DFT results

formula; space group; functional; volume [Å³/atom]
H3OAlF4; #4; r²SCAN+rVV10; 9
V2Pd3O8; #166; r²SCAN+U; 13